Computed values

Sr5Si2N6 (space group C2/c) | DFT-r2SCAN | formation energy -1.20 eV per atom
Ti3B5O (space group P-3m1) | DFT-r2SCAN | formation energy -1.38 eV per atom
zirconium silicon selenide (space group No. 129) | DFT-r2SCAN | formation energy -1.21 eV per atom
Li2LaBiTe (space group R-3m) | r²SCAN+D4 | formation energy -1.05 eV per atom